Calculated properties

Within r2SCAN, MoNi5 (space group P-62m) is found to have a nearest neighbours (Ni–Ni) of 2.48 Å and a nearest neighbours (Mo–Ni) of 2.52 Å. Within r2SCAN, tetragonal BiGaPd₂Zr₂ (space group I-42d, No. 122) is found to have a field gradient Vzz (Zr) of 3.43 ×10²¹ V/m², a field gradient's asymmetry (Zr) of 0.93, a quadrupole coupling size (Zr) of 14.6 MHz, a highest NQR line (Zr) of 3.91 MHz, a field gradient Vzz (Ga) of -1.18 ×10²¹ V/m² and a field gradient's asymmetry (Ga) of 0.00.